First-principles data

r2SCAN ΔSCF on r2SCAN+rVV10 geometries gives a C atom (bonded to 3 H and Pt; C-Pt 2.03 Å) of intact adsorbed Pt(MeCp)Me3 on bare GaAs(110) (coverage 0.74 per nm²) (remark: not checked against measurements; partly dissociated, with a bond stretched by over 18%; less sure, as electrons probably drifted into a level that the hole pulls down) a core-level C 1s binding-energy shift (relative to C bonded to 3 H and Pt in gaseous Pt(MeCp)Me3) of 0.29 eV and a final-state (screening) part of the C 1s shift (relative to C bonded to 3 H and Pt in gaseous Pt(MeCp)Me3) of -1.45 eV.